First-principles data

PBEsol gives K$_{2}$PbSn$_{2}$Se$_{4}$ (C2/m, monoclinic) a bulk modulus K of 23 GPa.
LDA gives the (110) surface of CaYCu2Ga4 (Amm2) (7.1 Å film) a work function of 3.1 eV.